Simulation summary

1. a-In<sub>0.59</sub>Al<sub>0.32</sub>Zn<sub>0.09</sub>O<sub>x</sub>: r²SCAN+rVV10 (remark: a learned potential made the glass) harmonic phonon specific heat at 500 K 0.514 J/g·K, harmonic phonon specific heat at 600 K 0.533 J/g·K
2. amorphous In68Zn32 oxide: r²SCAN+rVV10 (remark: a learned potential made the glass) harmonic phonon specific heat at 500 K 0.445 J/g·K, harmonic phonon specific heat at 600 K 0.456 J/g·K
3. a-Al-Hf-Sr-O-N (cation ratio Al:Hf:Sr = 77:17:6, N/(N+O) = 0.07): r²SCAN+rVV10 (remark: a learned potential made the glass) harmonic phonon specific heat at 100 K 0.174 J/g·K, harmonic phonon specific heat at 150 K 0.285 J/g·K, harmonic phonon specific heat at 200 K 0.382 J/g·K, harmonic phonon specific heat at 250 K 0.460 J/g·K, harmonic phonon specific heat at room temperature 0.522 J/g·K, harmonic phonon specific heat at 400 K 0.606 J/g·K
4. a-Ga–Ge–Se (10 at.% Ga, 25 at.% Ge and 65 at.% Se): r²SCAN+rVV10 (remark: a learned potential made the glass) harmonic phonon specific heat at 500 K 0.319 J/g·K, harmonic phonon specific heat at 600 K 0.321 J/g·K
5. amorphous Ge29As22Sb19Te30: r²SCAN+rVV10 (remark: a learned potential made the glass) harmonic phonon specific heat at 100 K 0.189 J/g·K, harmonic phonon specific heat at 150 K 0.219 J/g·K, harmonic phonon specific heat at 200 K 0.232 J/g·K, harmonic phonon specific heat at 250 K 0.239 J/g·K, harmonic phonon specific heat at room temperature 0.243 J/g·K, harmonic phonon specific heat at 400 K 0.247 J/g·K
6. amorphous P10Te90: r²SCAN+rVV10 (remark: a learned potential made the glass) harmonic phonon specific heat at 500 K 0.209 J/g·K, harmonic phonon specific heat at 600 K 0.210 J/g·K
7. amorphous Fe–Si–B alloy (67 at.% Fe, 9 at.% Si and 24 at.% B): r2SCAN (remark: a learned potential made the glass) harmonic phonon specific heat at 100 K 0.230 J/g·K, harmonic phonon specific heat at 150 K 0.341 J/g·K, harmonic phonon specific heat at 200 K 0.412 J/g·K, harmonic phonon specific heat at 250 K 0.458 J/g·K, harmonic phonon specific heat at room temperature 0.489 J/g·K, harmonic phonon specific heat at 400 K 0.526 J/g·K
8. amorphous Ge38Se54S8: r²SCAN+rVV10 (remark: a learned potential made the glass) harmonic phonon specific heat at 500 K 0.335 J/g·K, harmonic phonon specific heat at 600 K 0.337 J/g·K